Computed values

Calculations on orthorhombic KCuZnTiSe₃S in Ama2 with r2SCAN yield a crystal density of 3.88 g/cm³, an energy above the convex hull of competing phases of 40 meV per atom and an atomization energy per atom of 3.76 eV atom⁻¹.
With r2SCAN+rVV10, we obtain for monoclinic Cu₄Ga₃BTe₈ in C2 a crystal density of 6.08 g/cm³, an energy above the convex hull of competing phases of 57 meV per atom and an atomization energy per atom of 3.42 eV atom⁻¹.